Computed values

the second transition state in the aqueous cleavage of the Ge-Ge bond of GeH2F-GeH3 (a cluster model of germanium) by water (3 further explicit waters, in pure water, associative path; at this point: Ge-Ge breaks) was studied in ωB97M-V/SMD//B3LYP-D4, where its Ge-Ge Wiberg bond order (bond to the leaving group) equals 0.17, its intrinsic atomic orbital charge on the central Ge equals 1.19 e and its intrinsic atomic orbital charge on the leaving Ge equals -0.35 e.
Within ωB97M-V/SMD//B3LYP-D4, the second transition state in the aqueous oxidation of the Ge-Ge bond of GeH(GeH3)F-GeH3 (a cluster model of germanium) by HO2⁻ (3 further explicit waters, etchant at 1 mol/L, multistep oxidation; at this point: Ge-O forms, Ge-Ge breaks and O-O breaks) is found to have a Ge-Ge Wiberg bond order (bond to the leaving group) of 0.62, an intrinsic atomic orbital charge on the central Ge of 0.80 e and an intrinsic atomic orbital charge on the leaving Ge of 0.18 e.
Within ωB97M-V/SMD//B3LYP-D4, the first intermediate in the aqueous cleavage of the Ge-Ge bond of GeH(GeH3)F-GeH3 (a cluster model of germanium) by OH⁻ (3 further explicit waters, etchant at 1 mol/L, associative path; at this point: adduct) is found to have a Ge-Ge Wiberg bond order (bond to the leaving group) of 0.96, an intrinsic atomic orbital charge on the central Ge of 0.59 e, an intrinsic atomic orbital charge on the leaving Ge of 0.25 e and a Ge-O Wiberg bond order (new bond) of 0.56.
the intermediate in the aqueous oxidation of the Ge-Ge bond of Ge(OH)3-GeH3 (a cluster model of germanium) by H2O2 (3 further explicit waters, etchant at 1 mol/L, multistep oxidation; at this point: adduct) was studied in ωB97M-V/SMD//B3LYP-D4, where its Ge-Ge Wiberg bond order (bond to the leaving group) equals 0.89, its intrinsic atomic orbital charge on the central Ge equals 1.33 e and its intrinsic atomic orbital charge on the leaving Ge equals 0.24 e.
Within ωB97M-V/SMD//B3LYP-D4, the first transition state in the aqueous cleavage of the Ge-Ge bond of Ge(OH)3-GeH3 (a cluster model of germanium) by OH⁻ (3 further explicit waters, etchant at 1 mol/L, associative path; at this point: Ge-O forms) is found to have a Ge-Ge Wiberg bond order (bond to the leaving group) of 0.90, an intrinsic atomic orbital charge on the central Ge of 1.33 e, an intrinsic atomic orbital charge on the leaving Ge of 0.25 e and a Ge-O Wiberg bond order (forming bond) of 0.17.
Within ωB97M-V/SMD//B3LYP-D4, the second transition state in the aqueous cleavage of the Ge-Ge bond of GeH3-GeH3 (a cluster model of germanium) by HF2⁻ (3 further explicit waters, etchant at 1 mol/L, direct path with no adduct; at this point: H transfer) is found to have a Ge-Ge Wiberg bond order (bond to the leaving group) of 0.05, an intrinsic atomic orbital charge on the central Ge of 0.83 e and an intrinsic atomic orbital charge on the leaving Ge of -0.11 e.
the second transition state in the aqueous oxidation of the Ge-Ge bond of GeH2F-GeH3 (a cluster model of germanium) by H2O2 (3 further explicit waters, etchant at 1 mol/L, multistep oxidation; at this point: 2 Ge-O bonds form, Ge-Ge breaks and O-O breaks) was studied in ωB97M-V/SMD//B3LYP-D4, where its Ge-Ge Wiberg bond order (bond to the leaving group) equals 0.73, its intrinsic atomic orbital charge on the central Ge equals 0.85 e, its intrinsic atomic orbital charge on the leaving Ge equals 0.28 e and its Ge-O Wiberg bond order (forming bond) equals 0.05.
Within ωB97M-V/SMD//B3LYP-D4, the transition state in the aqueous cleavage of the Ge-Ge bond of Ge(SiH3)2(OH)-GeH3 (a cluster model of SiGe) by HF (3 further explicit waters, etchant at 1 mol/L, direct path with no adduct; at this point: Ge-F forms, Ge-Ge breaks and 4 H transfers) is found to have a Ge-Ge Wiberg bond order (bond to the leaving group) of 0.13, an intrinsic atomic orbital charge on the central Ge of 0.84 e, an intrinsic atomic orbital charge on the leaving Ge of -0.36 e and a Ge-F Wiberg bond order (forming bond) of 0.56.